Ag2BeGeS4 [I-4] was studied in the study of doping limits (r²SCAN, against HSE06's band edges), where its p-type Fermi level limit above Ev equals 0.28 eV and its CBM energy minus n-type Fermi-level pinning energy equals 0.97 eV.